We ran r²SCAN+rVV10 on Fm-3m Al(100) on Immm K2PtS2(011), fit 2 (remark: this method failed a lab check: work of separation) and found that its work of separation W_sep is 0.436 J/m^2.

We ran r²SCAN+rVV10 on Pnma ZrGe(110) on Fd-3m NdPt2(110) and found that its work of separation W_sep is 3.22 J/m^2, its shortest nearest-neighbour distance across the interface is 2.58 angstrom and its CPD is 0.0965 eV.